Calculated properties

DFT-HSE06 gives a Mg atom occupying a Ga lattice site paired with a Ga-on-As antisite in ZB gallium arsenide (in its lowest form at each charge) a P_min (q = 0), lowest principal value of the elastic dipole tensor Pij (P > 0 for expansion) of 0.7 eV, an intermediate eigenvalue of the elastic dipole tensor in charge state 0 (positive for lattice expansion) of 6.6 eV and a largest principal value of the elastic dipole tensor in charge state 0 (positive for lattice expansion) of 11.5 eV.
DFT-r2SCAN predicts that a Lu atom occupying a Hf lattice site paired with a C atom occupying an O lattice site in monoclinic hafnium oxide (P2_1/c) (in its lowest form at each charge) (remark: the supercell may bias an open shell's anisotropy; not checked against measurements) has a lowest principal value of the defect elastic dipole, q = +2, Fermi energy at the valence-band maximum (expansion positive) of -3.3 eV, a middle of the three eigenvalues of the elastic dipole P, charge state q = +2, Fermi level pinned at the VBM, P > 0 for expansion of 7.6 eV and a P1 in the +2 charge state for EF = Ev (elastic dipole principal values ordered P1 ≥ P2 ≥ P3, positive for dilatation of the crystal) of 9.4 eV.
DD-r2SCAN gives the B vacancy paired with a Si atom occupying a B lattice site in c-boron nitride (in its lowest form at each charge) (remark: not checked against measurements) a P_min (q = 0), lowest principal value of the elastic dipole tensor Pij (P > 0 for expansion) of 15.6 eV, an intermediate eigenvalue of the elastic dipole tensor in charge state 0 (positive for lattice expansion) of 18.2 eV and a largest principal value of the elastic dipole tensor in charge state 0 (positive for lattice expansion) of 25.4 eV.
DFT-r2SCAN predicts that a N atom occupying an O lattice site paired with an Ag atom occupying a Zn lattice site in wurtzite zinc oxide (P6_3mc) (in its lowest form at each charge) (remark: not checked against measurements) has a lowest principal value of the defect elastic dipole, q = +2, Fermi energy at the valence-band maximum (expansion positive) of 17.5 eV, a middle of the three eigenvalues of the elastic dipole P, charge state q = +2, Fermi level pinned at the VBM, P > 0 for expansion of 21.9 eV and a P1 in the +2 charge state for EF = Ev (elastic dipole principal values ordered P1 ≥ P2 ≥ P3, positive for dilatation of the crystal) of 23.8 eV.
DFT-HSE06 gives La on Hf's site next to a vacancy of O in HfSiO4 (I41/amd) (in its lowest form at each charge) (remark: the supercell may bias an open shell's anisotropy; not checked against measurements) a lowest principal value of the defect elastic dipole, q = -2, Fermi energy at the valence-band maximum (expansion positive) of 13.8 eV, a middle of the three eigenvalues of the elastic dipole P, charge state q = -2, Fermi level pinned at the VBM, P > 0 for expansion of 23.0 eV and a P1 in the -2 charge state for EF = Ev (elastic dipole principal values ordered P1 ≥ P2 ≥ P3, positive for dilatation of the crystal) of 28.3 eV.
DFT-r2SCAN gives Ti on Si's site next to interstitial H in β-Si3N4 (P63/m) (in its lowest form at each charge) (remark: not checked against measurements) a lowest principal value of the defect elastic dipole, q = -1, Fermi energy at the valence-band maximum (expansion positive) of 9.2 eV, a middle of the three eigenvalues of the elastic dipole P, charge state q = -1, Fermi level pinned at the VBM, P > 0 for expansion of 16.9 eV and a P1 in the -1 charge state for EF = Ev (elastic dipole principal values ordered P1 ≥ P2 ≥ P3, positive for dilatation of the crystal) of 21.6 eV.
DFT-HSE06 gives a N atom occupying an O lattice site paired with a Ga atom occupying an In lattice site in cubic indium oxide (in its lowest form at each charge) (remark: not checked against measurements) a lowest principal value of the defect elastic dipole, q = -1, Fermi energy at the valence-band maximum (expansion positive) of -6.1 eV, a middle of the three eigenvalues of the elastic dipole P, charge state q = -1, Fermi level pinned at the VBM, P > 0 for expansion of -5.4 eV and a P1 in the -1 charge state for EF = Ev (elastic dipole principal values ordered P1 ≥ P2 ≥ P3, positive for dilatation of the crystal) of -4.0 eV.
DFT-PBEsol predicts that interstitial Pt in cubic BAs (F-43m) (in the lowest form on its migration path) (remark: not checked against measurements) has a P_min (q = 0), lowest principal value of the elastic dipole tensor Pij (P > 0 for expansion) of 15.8 eV, an intermediate eigenvalue of the elastic dipole tensor in charge state 0 (positive for lattice expansion) of 18.9 eV and a largest principal value of the elastic dipole tensor in charge state 0 (positive for lattice expansion) of 26.0 eV.